Task: estimate the HSE06 hybrid DFT result for substitutional germanium on the lanthanum site complexed with substitutional nitrogen on the oxygen site (Ge_{La}–N_{O}) in A-type La2O3 (charge +3, spin 1/2, on the O site with 4 La at a mean 2.39 Å, about C1 symmetry, nucleus: La with 7 O at 2.39 to 2.75 Å, 5.37 Å from the atom with the most spin) (remark: the isotropic part lacks core polarization).
Answer: smallest-magnitude principal value of the HFC tensor A(¹³⁹La) 4.18 MHz, ¹³⁹La A-tensor principal component (intermediate in magnitude) 4.25 MHz and ¹³⁹La A-tensor principal component (largest in magnitude) 8.92 MHz